Simulation summary

* HfSi2O6 (C222): SCAN (remark: doubtful: it includes the strain energy of another functional's geometry) enthalpy of formation -3.23 eV atom⁻¹
* PbAl2ZrO6 (Imm2): PBE (remark: doubtful: it includes the strain energy of another functional's geometry) enthalpy of formation -2.56 eV atom⁻¹